Simulation summary

When CaB2 in P6/mmm (no spin) is calculated with r²SCAN, the mass density is 2.80 g/cm^3, the cohesive energy per atom is 5.03 eV atom⁻¹ and the Fermi-level density of states is 0.294 per eV per atom.
We ran PBE on YbPt in P63/mmc and found that its mass density is 12.82 g/cm^3, its formation energy with respect to competing phases is 29 meV/atom, its cohesive energy per atom is 4.62 eV atom⁻¹ and its Fermi-level density of states is 2.03 per eV per atom.
When OsTc2C in P-3m1, No. 164 is calculated with r²SCAN, the mass density is 13.83 g/cm^3, the cohesive energy per atom is 7.12 eV atom⁻¹ and the Fermi-level density of states is 0.426 per eV per atom.
We ran r²SCAN on rhombohedral AlBiO3 and found that its mass density is 8.47 g/cm^3, its formation energy with respect to competing phases is 53 meV/atom and its cohesive energy per atom is 5.14 eV atom⁻¹. In the lab, AlBiO3 (R3c) shows a density of 8.201 g/cm³ (perovskite, from unit-cell volume).
When vacancy-ordered double perovskite cesium tellurium chloride is calculated with r2SCAN+rVV10, the mass density is 3.60 g/cm^3, the formation energy with respect to competing phases is -107 meV/atom and the cohesive energy per atom is 2.94 eV atom⁻¹. Experiment gives it a density of 3.51 g/cm³ (cubic).
We ran r²SCAN on BiTl5O4 in P-1, No. 2 (no spin) and found that its mass density is 9.02 g/cm^3 and its cohesive energy per atom is 3.20 eV atom⁻¹.
When SnPdAu2 in Pmmn, No. 59 is calculated with r²SCAN, the mass density is 14.44 g/cm^3, the cohesive energy per atom is 3.74 eV atom⁻¹ and the Fermi-level density of states is 0.35 per eV per atom.
When AlFe3Ge2 in P6/mmm, No. 191 is calculated with r²SCAN, the mass density is 6.41 g/cm^3, the formation energy with respect to competing phases is 51 meV/atom, the cohesive energy per atom is 4.30 eV atom⁻¹ and the Fermi-level density of states is 0.44 per eV per atom.
When indium oxyfluoride in Fddd, No. 70 is calculated with PBE, the mass density is 6.30 g/cm^3, the formation energy with respect to competing phases is -8 meV/atom and the cohesive energy per atom is 4.18 eV atom⁻¹. When it is measured, the density is 6.6 g/cm³.
We ran r²SCAN on BaTlO2Br in C2/m, No. 12 and found that its mass density is 6.20 g/cm^3, its formation energy with respect to competing phases is -14 meV/atom and its cohesive energy per atom is 4.02 eV atom⁻¹.
We ran r2SCAN+U on CsFeCl3F in Pmma and found that its mass density is 3.46 g/cm^3.
We ran r²SCAN on Cu7Zr2 in C2/m, No. 12 and found that its mass density is 8.42 g/cm^3, its cohesive energy per atom is 4.46 eV atom⁻¹ and its Fermi-level density of states is 0.64 per eV per atom.
When Ir4NiCe in R3m, No. 160 is calculated with r²SCAN, the mass density is 16.53 g/cm^3, the formation energy with respect to competing phases is 288 meV/atom, the cohesive energy per atom is 6.36 eV atom⁻¹ and the Fermi-level density of states is 0.79 per eV per atom.
We ran PBE on Nb2SrO4 in Pmc2_1, No. 26 and found that its mass density is 5.86 g/cm^3, its formation energy with respect to competing phases is 26 meV/atom and its cohesive energy per atom is 6.63 eV atom⁻¹.
When PO2Br in Cc, No. 9 is calculated with r2SCAN+rVV10, the mass density is 2.90 g/cm^3 and the cohesive energy per atom is 4.24 eV atom⁻¹.
We ran r2SCAN+rVV10 on ZnAl4TcS8 in Pmn21 and found that its mass density is 3.53 g/cm^3, its formation energy with respect to competing phases is 59 meV/atom and its cohesive energy per atom is 4.50 eV atom⁻¹.
When Na7Co4O12 in C2 is calculated with r²SCAN, the mass density is 4.20 g/cm^3, the formation energy with respect to competing phases is 41 meV/atom, the cohesive energy per atom is 4.02 eV atom⁻¹ and the Fermi-level density of states is 0.18 per eV per atom.
We ran r²SCAN on BaSrCe2O6 in Pmn21 and found that its mass density is 6.03 g/cm^3, its formation energy with respect to competing phases is 18 meV/atom and its cohesive energy per atom is 6.30 eV atom⁻¹.
When NaCl-type cesium fluoride is calculated with PBE, the mass density is 4.40 g/cm^3, the formation energy with respect to competing phases is -1258 meV/atom and the cohesive energy per atom is 3.57 eV atom⁻¹. Experimentally, it has a density of 4.638 g/cm³ and a cohesive energy of 171.5 kcal/mol.
We ran r²SCAN on IrFeO4 in Cmmm, No. 65 and found that its mass density is 8.24 g/cm^3, its cohesive energy per atom is 5.05 eV atom⁻¹ and its Fermi-level density of states is 0.153 per eV per atom.
When PbMg2N in P6_3/mmc, No. 194 is calculated with r²SCAN, the mass density is 6.37 g/cm^3, the formation energy with respect to competing phases is 52 meV/atom, the cohesive energy per atom is 3.31 eV atom⁻¹ and the Fermi-level density of states is 0.31 per eV per atom.
We ran PBE on AlEuCs3Te4 in P1, No. 1 and found that its mass density is 3.90 g/cm^3, its formation energy with respect to competing phases is 92 meV/atom and its cohesive energy per atom is 2.96 eV atom⁻¹.
We ran r²SCAN on MgNaN in P4/nmm, No. 129 and found that its mass density is 2.51 g/cm^3, its formation energy with respect to competing phases is 90 meV/atom and its cohesive energy per atom is 2.97 eV atom⁻¹.
We ran r2SCAN+rVV10 on Al3VO12H12 in P1, No. 1 and found that its mass density is 2.92 g/cm^3, its formation energy with respect to competing phases is 5 meV/atom and its cohesive energy per atom is 4.66 eV atom⁻¹.
When Ba2LuRuO6 in Fm-3m is calculated with r²SCAN, the mass density is 7.56 g/cm^3, the formation energy with respect to competing phases is -78 meV/atom and the cohesive energy per atom is 5.94 eV atom⁻¹.
When wolframite-type MgWO4 in P2/c (no spin) is calculated with r²SCAN, the mass density is 6.89 g/cm^3 and the cohesive energy per atom is 6.16 eV atom⁻¹. As measured, MgWO4 (monoclinic, P2/c) has a density of 6.8 g/cm³.
When LiPb2O2Cl in Cm is calculated with LDA, the mass density is 6.86 g/cm^3.
When TaHfInO6 in P-1, No. 2 is calculated with PBE, the mass density is 8.33 g/cm^3, the formation energy with respect to competing phases is 31 meV/atom and the cohesive energy per atom is 6.64 eV atom⁻¹.
When CsNiCl3-type FeRbBr3 is calculated with r2SCAN+rVV10, the mass density is 4.35 g/cm^3 and the cohesive energy per atom is 3.29 eV atom⁻¹.
We ran r2SCAN+rVV10 on Au5S2Br in Cmme and found that its mass density is 9.64 g/cm^3, its formation energy with respect to competing phases is 30 meV/atom and its cohesive energy per atom is 3.38 eV atom⁻¹.
We ran r2SCAN+rVV10 on AgF4 in Fdd2, No. 43 and found that its mass density is 4.74 g/cm^3 and its cohesive energy per atom is 2.26 eV atom⁻¹.
We ran r²SCAN on Mn4InAl3 in Pmmm and found that its mass density is 5.74 g/cm^3, its formation energy with respect to competing phases is 33 meV/atom, its cohesive energy per atom is 3.48 eV atom⁻¹ and its Fermi-level density of states is 0.42 per eV per atom.